Calculations on trimethoxy(phenyl)silane adsorbed on clean (110) facet of Mo (1.12 nm² surface unit cell) with r2SCAN+rVV10 (remark: crowded by its periodic images) yield a nearest-neighbour distance from the molecule's C to surface Mo of 2.18 Å, a nearest-neighbour distance from the molecule's O to surface Mo of 2.28 Å, a nearest-neighbour distance from the molecule's Si to surface Mo of 3.14 Å, a (d_ads − d_gas)/d_gas for the molecule's most stretched C-C bond of 5 % and a net Bader charge of the adsorbed molecule of -1.36 e.

Calculations on the cleavage of the Ge–H bond in the germanium cluster model Ge(GeH3)2(OH)–H by HF in aqueous solution (direct mechanism with no adduct intermediate, 3 additional explicit waters, etchant concentration 1 mol/L) with ωB97M-V/SMD//B3LYP-D4 (remark: this method missed its lab check; ωB97M-V's barriers for Ge and SiGe are far above those from measured etch rates) yield an overall free-energy barrier ΔG‡ (25 °C, largest climb from the reactants or any earlier minimum) of 125.9 kJ mol⁻¹, a log10 of the per-bond transition state theory rate in s⁻¹ at 25 °C in 1 M etchant of -9.3 and a log10 of the bimolecular Eyring rate constant per bond (L mol⁻¹ s⁻¹, 25 °C, dilute limit) of -9.3.

With r2SCAN, we obtain for an In atom (bonded to 5 O; 3.40 Å from the defect) at interstitial H (charge -1; as H on metal; nearest metals In at 1.7 Å, Ga at 2.9 Å, In at 3.0 Å, In at 3.4 Å and In at 3.4 Å) in amorphous In-Ga-Zn-O (In:Ga:Zn = 3:1:2) (remark: not checked against measurements; a learned potential made the glass; usually not the lowest form at this charge; without the cell's charged background, about 0.2 eV higher per unit of positive charge; with the core hole its sign may differ) an In 1s binding energy shift in the initial-state approximation, relative to the In mean in the pristine film of -0.21 eV and an In 1s binding energy shift without final-state effects, relative to the same atom in the absence of the defect of 0.03 eV.

With r2SCAN, we obtain for interstitial N at the (211) twin boundary in C11b WSi2 (best interstitial site found, one segregated atom per 0.85 nm² of boundary plane) (remark: not checked against measurements) a ΔE for moving the solute from an interstitial site in bulk WSi2 to the segregation site (negative = downhill) of -2.32 eV.

Calculations on bis(ethylcyclopentadienyl)ruthenium adsorbed on a full inhibitor layer of CF3COOH (bound by CF3COOH → C2O2F3* + ½ H2; 6.1 per nm²), less one molecule per cell, on bare Cu(111) (1.48 nm² cell) with optB88-vdW//r2SCAN+rVV10 (remark: not checked against measurements; the adsorbed precursor is ionized, so this holds only at about one per cell) yield an E_ads of the molecule (negative = bound) of -1.40 eV.

With r2SCAN+rVV10, we obtain for the reaction O-H* + Mo(NMe2)4 → O-Mo(NMe2)3* + HNMe2 (with further changes of bonds; Mo(NMe2)4 = tetrakis(dimethylamido)molybdenum) on amorphous Ta2O5 surface bearing 4.7 OH groups per nm² (1.27 nm² surface unit cell) (remark: this method missed its lab check on barriers; a spin crossing wasn't calculated; one patch of a glass that a learned potential made; the path was followed in a higher electronic state; the slab has a lower form) an activation barrier relative to the adsorbed state of 1.03 eV and an E_TS relative to the separated reactants of -0.80 eV.

With DD-PBE0 on HSE06 geometries, we obtain for a vacancy of In in bixbyite In2O3 (space group Ia-3) (charge -2, spin 1/2, on the In site with 6 O at a mean 2.19 Å, about C1 symmetry, nucleus: In with 6 O at 2.11 to 2.24 Å, 2.23 Å from the atom with the most spin) (remark: this charge is never the stable one; the isotropic part lacks core polarization) an isotropic hyperfine coupling constant a_iso for ¹¹⁵In of -140 MHz and an anisotropic ¹¹⁵In hyperfine interaction constant b (A∥ = a + 2b) of 0.60 MHz.

Calculations on an O atom (bonded to 1 In and 3 Zn at 1.90 to 2.17 Å) in non-crystalline InGaZnO4 formed by cooling at 3 kelvin per picosecond (no defects, quench #4) with LAK on r2SCAN geometries (remark: such values missed their lab check; a learned potential made the glass) yield a C_Q (e²qQ/h) of ¹⁷O of -1.01 MHz.

Calculations on Si3Ge (space group P-4m2) in which Sb replaces 2.08% of the Ge atoms (2.5×10²⁰ cm⁻³) (neutral dopants arranged periodically in an ordered alloy, fixed undoped r2SCAN cell, without spin-orbit interaction) with LAK on r2SCAN geometries (remark: not checked against measurements; the sampled k-points may miss some valleys) yield an E_F − E_C of 0.229 eV.

Calculations on the gas-phase reaction MoH(NMe2)3 → Mo(NMe2)2 + HNMe2 with ωB97M(2)//PBE0-D3(BJ) (remark: not checked against measurements; a ground state's spin is unsure) yield an enthalpy change of the reaction at 298 K of 175.2 kJ mol⁻¹.

With LAK on r2SCAN geometries, we obtain for an O atom (bonded to 1 In and 2 Zn; 2.82 Å from the defect) at an O vacancy holding one H (charge -1; as H on metal; the missing O was bonded to 1 In, 1 Ga and 2 Zn; nearest metals In at 1.7 Å, In at 2.1 Å, Zn at 2.2 Å, Ga at 2.7 Å and Zn at 3.2 Å) in amorphous In-Ga-Zn-O (In:Ga:Zn = 1:1:2) (remark: such values missed their lab check; a learned potential made the glass; metals trap two of the electrons, and in HSE06 such forms are almost never as stable as charge +1; includes a lasting rearrangement of the glass) a C_Q (e²qQ/h) of ¹⁷O of 3.84 MHz.

With ωB97X-D3(BJ), we obtain for the reactant complex of the gas-phase ligand exchange Rh(acac)3 + AlH3 → RhH(acac)2 + AlH2(acac) (singlet; acac: acetylacetonate) an interatomic distance R(Rh-O) for the bond cleaved during the reaction of 2.01 Å, a Rh-O MBO (bond broken on reaction) of 0.84, an interatomic distance R(Al-H) for the bond cleaved during the reaction of 1.59 Å, an Al-H MBO (bond broken on reaction) of 0.95, a Rh–H distance (bond formed in the reaction) of 3.52 Å and a Mayer bond order for the rhodium–hydrogen bond established in the course of the reaction of 0.00.

Calculations on the gas-phase reaction HfCl(NH2)3 → Hf(NH2)3 + Cl with r2SCAN-D4//PBE0-D3(BJ) (remark: not checked against measurements) yield a BDE at 298 K of 527.1 kJ mol⁻¹.

Calculations on the formation of the SiBr⁺/Cl⁻ ion pair in electron collisions with free SiClBr molecules with B2GP-PLYP-D3(BJ)//ωB97X-D3(BJ) (remark: not checked against measurements) yield a thermodynamic threshold (T = 0 K) of 8.05 eV.

Calculations on an O atom (bonded to 1 In, 1 Ga and 2 Zn at 1.90 to 2.47 Å) in amorphous In-Ga-Zn oxide (In:Ga:Zn = 1:3:6) (defect-free, quenched sample 4) with LAK on r2SCAN geometries (remark: such values missed their lab check; a learned potential made the glass) yield a C_Q (e²qQ/h) of ¹⁷O of 1.52 MHz.

With rev-vdW-DF2, we obtain for the reaction Ru(PF3)3* → Ru(PF3)2* + PF3* on Ru/Si-terminated CsCl-type RuSi(110) (remark: this method missed its lab check) an energy barrier for the surface reaction from the adsorbed initial state of 0.92 eV.

With PBE0-D3(BJ)/SMD//B3LYP-D4, we obtain for the aqueous cleavage of the W-O bond of WO2(OH)-OWO2OH (a cluster model of WO3) by HO2⁻ (keeping its O-O bond) (3 further explicit waters, etchant at 1 mol/L, a path on which the metal first binds the new group) (remark: this method missed its lab check; the vibrations don't confirm a saddle; includes the metal's uptake of water; the metal may hold too few waters; forms with a further bridge, which can be much lower, were left out) a Gibbs energy of activation Δ‡G for TS1 measured from the isolated reactants (formation of the W-O bond, 25 °C) of -83.9 kJ mol⁻¹.

With r2SCAN, we obtain for B on the O site in alpha-quartz SiO2 (remark: this charge state isn't settled) a shortest B–Si bond length, q = -1 of 1.86 Å, an off-center displacement of B (charge state -1) of 0.39 Å, a shortest B–Si bond length, q = -2 of 1.89 Å and an off-center displacement of B (charge state -2) of 0.51 Å.

Calculations on a suspended 1.83 nm diameter [110]-oriented nanowire of RhAl (space group Pm-3m) (modeled as a periodic Al42Rh42 cell of 84 atoms) with r2SCAN yield an average bond length change upon relaxation from the ideal cut of -0.7 % and a max. NW cross-sectional width (nucleus to nucleus) of 17.6 Å.

Calculations on C on the B site neighboring C on the B site in BN (space group F-43m) (charge state +1, Cs symmetry) with HSE06 at r2SCAN's lattice yield a minimum C-N bond distance at the defect site of 1.422 Å and an average C–N bond length (3 bonds) for the defect C atom farther from its nearest N of 1.452 Å.

With PBEsol ΔSCF on r2SCAN geometries, we obtain for N on the O site in monoclinic Ga2O3 (charge +1, on the O site with 3 Ga at 1.84 to 1.94 Å, atom: O with 1 N at 1.56 Å and 3 Ga at 2.02 to 2.23 Å, 1.6 Å from the defect) (remark: such values missed their lab check) an O 1s core-level shift relative to the same site in the perfect crystal of 2.54 eV and an O 1s core-level binding energy shift relative to the average over O sites in the perfect crystal of 2.65 eV.

With r2SCAN+rVV10, we obtain for the reaction Ru(tmm)(CO)3 → Ru(tmm)(CO)2* + CO (Ru(tmm)(CO)3 = tricarbonyl(trimethylenemethane)ruthenium) at a full inhibitor layer of acetylacetone (enol) (bound by Hacac + OH* → C5H7O2* + H2O; 3.6 per nm²) on amorphous Al2O3 with 7.2 OH per nm² (1.11 nm² cell) (remark: a surface atom is drawn up, over an unknown barrier; an unconfirmed saddle; one patch of a glass that a learned potential made; the slab has a lower form) a partial charge of the reacting O atom at the transition state from Bader analysis of -1.39 e, a partial charge of the reacting Ru atom at the transition state from Bader analysis of 0.89 e and a partial charge of the reacting C atom at the transition state from Bader analysis of 1.13 e.

With B2GP-PLYP-D3(BJ)//ωB97X-D3(BJ), we obtain for the gas-phase ion-pair formation e⁻ + CuCp(thf) → CuCp⁻ + THF⁺ + e⁻ (thf: tetrahydrofuran) (remark: not checked against measurements; a structure keeps a stray imaginary mode) a thermodynamic threshold (T = 0 K) of 9.72 eV.

Calculations on the band of the O-H stretch of hydrogen-bonded OH bonded to two Hf (one mode per cell) at the reacting site before the step O-H* + O-HfCl3* → (O)2HfCl2* + HCl (earlier: HfCl4 binds at O-H and loses Cl as HCl) on hydroxylated (-111) surface of monoclinic HfO2 with 2.3 terminal OH/nm² and 2.3 bridging OH/nm² (1.3 nm² supercell) with rev-vdW-DF2 (remark: not checked against measurements) yield an integrated IR absorption intensity per cell, polarised along the surface normal of 26 km/mol.